Formula  Symmetry  Case  Method  Remark  Result
SiO2(101) (α-cristobalite, 4.9 single silanols/nm²)  -  gain peak (mostly the bend of OH bonded to Si) in the infrared difference spectrum (after less before, reacting groups only, field normal to the surface, 20 cm-1 line width) of the step O-H* + HfCp(NMe2)3 → O-Hf(NMe2)3* + CpH, simulation cell of 1.6 nm²  r2SCAN+rVV10  such values missed their lab check in r2SCAN+rVV10; the product may have lower forms  harmonic frequency 1230 1/cm
OH-functionalized 4H-SiC(0001) with one group per top-layer Si atom  -  band of the torsion of OH bonded to Si (one mode per cell) at the reacting site after the step O-H* + Hf(NMe2)4 → O-Hf(NMe2)3* + HNMe2, simulation cell of 1.0 nm²  rev-vdW-DF2  an idealized termination; the product may have lower forms  harmonic frequency 1020 1/cm
Si(100)-(2×1) with 0.5 ML OH and 0.5 ML H (one of each on every dimer, OH all on one side of the row)  -  band of the Si-H stretch of SiH bonded to three Si (one mode per cell) at the reacting site before the step O-H* + O-HfCl3* → (O)2HfCl2* + HCl (earlier: HfCl4 binds at O-H and loses Cl as HCl), simulation cell of 1.2 nm²  r2SCAN+rVV10  -  harmonic frequency 2186 1/cm; 0→1 transition wavenumber (Morse oscillator estimate) 2108 1/cm; vibrational wavenumber in the harmonic approximation with hydrogen exchanged for deuterium 1573 1/cm
monoclinic ZrO2  #14  N_O–C_O, charge +1, at a 3-fold site of O, C1 symmetry, local vibrational mode: the only one, mainly a stretch of N-C  DFT-r2SCAN  its lab check passed, but had no case like this  harmonic vibrational frequency 1506 1/cm; ν̃_harm (¹⁴N → ¹⁵N at the defect's N) 1484 1/cm; ω_harm (¹²C → ¹³C at the defect's C) 1473 1/cm
(0001) face of beta-Si3N4 carrying 6.0 NH2 sites and 6.0 NH sites per nm²  -  band of the antisymmetric N-H stretch of weakly hydrogen-bonded NH2 bonded to Si (3 modes per cell) at the reacting site before the step N-H* + RuCp2 → N-Ru(C5H5)* + CpH, simulation cell of 1.5 nm²  HSE06-D3(BJ)  such values missed their lab check in r2SCAN+rVV10  intensity-weighted band centre (harmonic) 3652 1/cm
hydroxyl-covered monoclinic HfO2(001) with 7.6 bridged OH groups per nm²  -  band of the O-H stretch of weakly hydrogen-bonded OH bonded to two Hf (one mode per cell) at the reacting site after the step O-H* + MoO2Cl2 → O-MoO2Cl* + HCl, simulation cell of 1.1 nm²  DFT-PBEsol  such values missed their lab check in r2SCAN+rVV10; the product may have lower forms  harmonic frequency 3565 1/cm
α-GaN  -  N_i–B_Ga, charge +2, Cs symmetry, local vibrational mode: the 4th highest of 11  DFT-r2SCAN  -  harmonic vibrational frequency 935 1/cm; ν̃_harm (¹⁴N → ¹⁵N at the defect's N) 917 1/cm
p(2×2)-O on Ru(0001) at a quarter monolayer in hcp hollows  -  band of the symmetric N-C stretch of CH3 bonded to N (one mode per cell) at the reacting site after the step SiMe3(NMe2) → SiMe3* + NMe2*, simulation cell of 1.0 nm²  rev-vdW-DF2  such values missed their lab check in r2SCAN+rVV10; the product may have lower forms  harmonic frequency 897 1/cm
a-InGaZnO4 (6.9 OH/nm²)  -  band of the O-H stretch of hydrogen-bonded OH bonded to two Zn (one mode per cell) at the reacting site before the step O-H* + O-SiH2(NHtBu)* → (O)2SiH2* + tBuNH2 (earlier: SiH2(NHtBu)2 binds at O-H and loses NHtBu as tBuNH2), simulation cell of 1.2 nm²  r2SCAN+rVV10  such values missed their lab check in r2SCAN+rVV10; one small patch, and a learned potential made the glass  harmonic frequency 3671 1/cm; vibrational wavenumber in the harmonic approximation with hydrogen exchanged for deuterium 2672 1/cm
hexagonal La2O3  #164  Hf_La–Al_La, charge -1, C1 symmetry, local vibrational mode: the 3rd highest of 4 found about its light atoms, mostly of atoms other than the defect's Al  DFT-r2SCAN  its lab check passed, but had no case like this  harmonic vibrational frequency 661 1/cm